Q: What does HSE06 on r²SCAN geometries give for a Zn atom (bonded to 4 O; 3.25 Å from the defect) at an O vacancy (charge 0; the missing O was bonded to 2 In and 1 Ga; nearest metals Ga at 1.9 Å, In at 1.9 Å, In at 2.4 Å, Zn at 3.3 Å and Zn at 3.4 Å) in amorphous InGaZnO4 of low density (4.75 g/cm³) (remark: such values missed their lab check; a learned potential made the glass; the structure isn't a minimum in HSE06)?
A: The quadrupole coupling C_Q of ⁶⁷Zn is 39.3 MHz.